With TASK on r²SCAN geometries, we obtain for In2O3 (Ia-3) with Mo on 3.12% of the In sites (9.5×10²⁰ cm⁻³) (periodic array of neutral dopants, site beside 6 O, at the undoped r2SCAN lattice, site symmetry -3, no spin-orbit coupling) (remark: not checked against measurements; another form is close in energy, and other methods may prefer it) a percentage contribution of molybdenum to the conduction band minimum (CBM) of 5.8 % and a difference in conduction band edge energy between spin channels (minority minus majority) of -0.002 eV.
With harmonic transition-state theory on r²SCAN+rVV10//rev-vdW-DF2, we obtain for the dissociation of adsorbed SiH<sub>3</sub>CH<sub>3</sub> into adsorbed CH<sub>3</sub> and SiH<sub>3</sub> on Si-terminated NbSi<sub>2</sub>(10-12) with 6.5 preadsorbed Br atoms per nm² (supercell area of 1.53 nm²) (remark: the same calculation in rev-vdW-DF2 missed its lab check on clean surfaces' barriers; the surface itself rearranges; the layer rearranges into a higher form than its reference, and a lower one may exist) a log10 of the reverse rate constant in s⁻¹ at 300 °C, per site at unit coverages of -0.7 and a log10 of the reactive sticking coefficient at 300 °C, neglecting site blocking by the layer of -18.0.
With HSE06 on r²SCAN+rVV10 geometries, we obtain for vacancy-compensated Pr-doped Pca2₁ HfO<sub>2</sub>, Pr on 6.25% of cation sites and vacancies on 1.56% of O sites (fully relaxed, one Hf<sub>30</sub>Pr<sub>2</sub>O<sub>63</sub> SQS, lowest unconstrained polarization switching pathway found for 32 f.u.) (remark: 4f levels left out) a calculated bandgap energy (at the transition state) of 5.09 eV.
With HSE06 on r²SCAN geometries, we obtain for an O atom (bonded to 2 Ga and 1 Zn at 1.80 to 2.01 Å) in a-GaZnO (Ga:Zn = 1:2) (quenched, defect-free, sample ID 4) (remark: such values missed their lab check; a learned potential made the glass; the sign means little, as η is near 1) a ¹⁷O C_Q of -4.93 MHz.
With RPBE, we obtain for Ar segregated at the Σ9 (221)[1-10] symmetric tilt grain boundary in bcc Mo (Γ = 1/0.89 atoms/nm²) (remark: only its sign in r2SCAN was checked against measurements) a change in Griffith work of interfacial separation per solute atom (Rice-Wang, negative if embrittling), solute at the energetically preferred site on either fracture surface of -5.81 eV.
With PBEsol, we obtain for the band of the umbrella of CH3 bonded to N (3 modes per cell) at the reacting site after the step N-H* + Hf(NEtMe)4 → N-Hf(NEtMe)3* + HNEtMe on 2×1-reconstructed (100) face of silicon with each row consisting of identically oriented NH<sub>2</sub>–Si–Si–H dimers (1.2 nm² surface cell) (remark: the product may have lower forms) an intensity-weighted ⟨ν̃_harm⟩ of 1370 1/cm.
With r²SCAN ΔSCF on r²SCAN+rVV10 geometries, we obtain for a surface Ir atom (bonded to 9 Ir, and to Cl and W of the adsorbate; 0.1 Å above the adsorbate-free surface's top heavy atom) beside intact adsorbed WOCl4 on bare Ir(111) surface (adsorbate coverage of 0.98 per nm²) (remark: its lab check passed, but had no case like this; partly dissociated, with a bond stretched by over 18%; at best metastable, as a reacted form is lower) an Ir 4f7/2 BE (vs. E<sub>F</sub>, one-point calibration to experiment) of 60.58 eV, an iridium 4f7/2 core-electron binding energy shift (ΔCEBE) from the same level in the substrate of -0.22 eV, an Ir 4f7/2 core-level shift excluding final-state screening, relative to the same line of the substrate of -0.27 eV and a final-state term of ΔE<sub>B</sub>(Ir 4f7/2) relative to the substrate peak of 0.05 eV.
Calculations on Si3Ge (P-4m2) with B on 0.521% of the Si sites (1.9×10²⁰ cm⁻³) (ordered alloy, periodic array of neutral dopants, site beside 4 Si, at the undoped r2SCAN lattice, site symmetry -42m, no spin-orbit coupling) with LAK on r²SCAN geometries (remark: not checked against measurements; another form is close in energy, and other methods may prefer it) yield an E<sub>V</sub> − E<sub>F</sub> of 0.118 eV and an E<sub>C</sub> − E<sub>F</sub> of 1.028 eV.
With r²SCAN ΔSCF on HSE06 geometries, we obtain for an O atom (bonded to 2 Si at 1.62 to 1.69 Å with an angle of 141°; 3.4 Å from the defect's centre; 1.0 Å into the amorphous SiO2 from the Si0.5Ge0.5/SiO2 interface at the channel's upper face) at a Si dangling bond (backed by two Si and one Ge) (charge -1; 0.2 Å into the Si0.5Ge0.5 from the Si0.5Ge0.5/SiO2 interface at the channel's upper face) in a stack of HfO2/SiO2 on Si0.5Ge0.5(001) strained to Si (remark: atoms' shifts narrowly missed their lab check; one small model of the interface; the alloy is an ordered stand-in) an O 1s core-electron binding energy (CEBE) minus its mean inside the amorphous SiO<sub>2</sub> on the channel's top face without the defect of -1.21 eV.
With r2SCAN, we obtain for Ho-doped antipolar orthorhombic Pbca Hf<sub>0.5</sub>Zr<sub>0.5</sub>O<sub>2</sub> with 6.25% Ho on the cation sites and 1.56% charge-compensating O vacancies on the O sites (stress-free, Hf<sub>15</sub>Zr<sub>15</sub>Ho<sub>2</sub>O<sub>63</sub> SQS supercell, one configuration) (remark: not checked against measurements) an energy relative to the polar orthorhombic Pca2_1 phase of -9.4 meV per formula unit.
With HSE06, we obtain for the Zn-As pair (ZnGa–AsN) in hexagonal GaN (charge 0, spin 1/2, about Cs symmetry, nucleus: Ga with 4 N at 1.93 to 1.95 Å, 5.0 Å from the atom with the most spin, mean of 2 alike) a ⁶⁹Ga quadrupolar coupling constant C<sub>Q</sub> of -5.38 MHz, an asymmetry parameter η of 0.31, an integrated spin magnetization in the atom's Voronoi volume of 0.003 electrons, a site-projected net spin of s character (PAW sphere) of 0.001 electrons, a spin-up minus spin-down p occupation in the atom's PAW sphere of 0.003 electrons and an atomic d spin population ρ<sub>d</sub> (PAW sphere) of 0.001 electrons.
With DD-r²SCAN, we obtain for the H-Ti pair (H<sub>i</sub>–Ti<sub>Si</sub>) in beta-Si<sub>3</sub>N<sub>4</sub> (space group P6<sub>3</sub>/m) (μ<sub>tot</sub>(q = 0) = 1 μB, μ<sub>tot</sub>(q = -1) = 0 μB, q = -1 in a metastable atomic configuration) (remark: a lower electronic state was found; such values missed their lab check) a full width at half maximum of the emission band at 0 K for hole capture at charge -1 of 0.64 eV.